DFT results

Compound	Symmetry	Method	Result	lab value
Zr3Sb	I-4, #82	r²SCAN	density 7.07 g/cm³; energy above competing phases -18 meV/atom; cohesive energy 5.48 eV/atom; states at Fermi level 0.60 per eV per atom	-
NiCuO2	C2/m, #12	r²SCAN+U	density 6.65 g/cm³; energy above competing phases 26 meV/atom	-
W2MoSe6	P-62m	r²SCAN+D4	density 7.60 g/cm³; energy above competing phases 21 meV/atom	-
RuBa2H6	Fm-3m, #225	r²SCAN	density 4.89 g/cm³; cohesive energy 3.38 eV/atom	-
BaCuH3	Pm-3m	r²SCAN+rVV10	density 5.75 g/cm³; energy above competing phases 57 meV/atom; cohesive energy 3.05 eV/atom; states at Fermi level 0.06 per eV per atom	-
Sn4Mg4Sr	P4/mmm, #123	r²SCAN	density 4.66 g/cm³; energy above competing phases 71 meV/atom; cohesive energy 2.71 eV/atom; states at Fermi level 0.32 per eV per atom	-
NaCuH3	Pm-3m	GGA-PBEsol	density 3.59 g/cm³; states at Fermi level 0.11 per eV per atom	-
Li2CuAl	F-43m	r²SCAN+rVV10	density 3.21 g/cm³; energy above competing phases 14 meV/atom; cohesive energy 2.93 eV/atom; states at Fermi level 0.31 per eV per atom	-
Zn4PdMg3Sr2	Pmm2, #25	GGA-PBEsol	density 4.67 g/cm³; states at Fermi level 0.57 per eV per atom	-
MgPo6Te2	P4/nmm, #129	r²SCAN	density 7.58 g/cm³; cohesive energy 2.31 eV/atom; states at Fermi level 0.431 per eV per atom	-
AlTcNb2	Fm-3m, #225	GGA-PBEsol	density 8.06 g/cm³; states at Fermi level 1.02 per eV per atom	-
Y5Ca3P4	R-3m, #166	r²SCAN	density 3.22 g/cm³; energy above competing phases 26 meV/atom; cohesive energy 4.59 eV/atom; states at Fermi level 0.44 per eV per atom	-
Cd2BF4As	I-42d, #122	r²SCAN+rVV10	density 3.95 g/cm³; cohesive energy 4.00 eV/atom	-
Sn4Ba3F2	I4/mmm, #139	r²SCAN+rVV10	density 5.40 g/cm³; energy above competing phases 239 meV/atom; cohesive energy 4.13 eV/atom; states at Fermi level 0.49 per eV per atom	-
CrB-type nickel monoboride	-	r²SCAN	density 7.31 g/cm³; energy above competing phases 2 meV/atom; cohesive energy 5.67 eV/atom; states at Fermi level 0.26 per eV per atom	density 7.17 g/cm³ (orthorhombic, theoretical density)
Ga2Cd3AuMg3	P-62m, #189	r²SCAN	density 6.94 g/cm³; cohesive energy 2.11 eV/atom; states at Fermi level 0.288 per eV per atom	-
Ti3GdH8	Pm-3m, #221	r²SCAN	density 5.04 g/cm³; energy above competing phases 69 meV/atom; cohesive energy 3.59 eV/atom; states at Fermi level 0.25 per eV per atom	-
Ga6ScThY	P-6m2, #187	r²SCAN	density 6.98 g/cm³; energy above competing phases 44 meV/atom; cohesive energy 4.13 eV/atom; states at Fermi level 0.38 per eV per atom	-
disodium tungstate	Fddd, #70	r²SCAN	density 4.62 g/cm³; energy above competing phases 46 meV/atom; cohesive energy 5.36 eV/atom	-
rhodium sesquisulfide	Pbcn, #60	r²SCAN	density 6.37 g/cm³; energy above competing phases -22 meV/atom; cohesive energy 4.57 eV/atom	density 6.4 g/cm³ (orthorhombic), cohesive energy 4.61 eV per atom
HfOBr2	Imm2	r²SCAN	density 5.72 g/cm³; cohesive energy 5.23 eV/atom	-
Sn2Hg3K2F12	C2/m, #12	r²SCAN+rVV10	density 6.16 g/cm³; cohesive energy 3.60 eV/atom	-
Li2TlO2H	Amm2, #38	rev-vdW-DF2	density 5.10 g/cm³; energy above competing phases 24 meV/atom	-
Ba2OI2	Ibam, #72	r²SCAN	density 4.95 g/cm³; energy above competing phases -40 meV/atom; cohesive energy 4.37 eV/atom	-
Pb2InRh3	P-6m2, #187	GGA-PBEsol	density 11.53 g/cm³; states at Fermi level 0.54 per eV per atom	-
alpha-silicon nitride	-	r²SCAN	density 3.19 g/cm³; energy above competing phases -497 meV/atom; cohesive energy 6.02 eV/atom	density 3.185 g/cm³ (α, x-ray diffraction), cohesive energy 3993.2 kJ/mol, or 5.9124 eV per atom (α)
Tl2Ag2ThTe4	C2/m	r²SCAN+rVV10	density 8.18 g/cm³; energy above competing phases -15 meV/atom; cohesive energy 3.73 eV/atom	-
Ni3GeTe2	P63/mmc, #194	GGA-PBEsol	density 7.88 g/cm³; states at Fermi level 0.64 per eV per atom	density 7.89 g/cm³ (hexagonal, X-ray density)
LaIn2Sn	P4/mmm	r²SCAN	density 7.40 g/cm³; energy above competing phases -10 meV/atom; states at Fermi level 0.53 per eV per atom	-
Cu2Yb	Imma, #74	r²SCAN	density 9.57 g/cm³; energy above competing phases -22 meV/atom; cohesive energy 3.49 eV/atom; states at Fermi level 0.57 per eV per atom	-
K4TiSe4	Pnma	r²SCAN+rVV10	density 2.97 g/cm³; energy above competing phases 14 meV/atom; cohesive energy 3.61 eV/atom	-
RuTe2	Pa-3	r²SCAN	density 8.85 g/cm³; energy above competing phases 11 meV/atom; cohesive energy 4.00 eV/atom	density 9.066 g/cm³ (pyrite)